Formula; Space group; expt.; Functional; Result
Sr3Bi2Br2; P4/nmm; -; r2SCAN+rVV10; "width of the clear window above the lowest plasmon 0.00 eV; width of the hyperbolic range of photon energy 1.24 eV; chroma C* 3; lightness L* 56; redness a* 3; yellowness b* -2"
yttrium mononitride; P63/mmc; YN (Fm-3m): band gap = 1.5 eV; HSE06 hybrid DFT; theoretical band gap 1.68 eV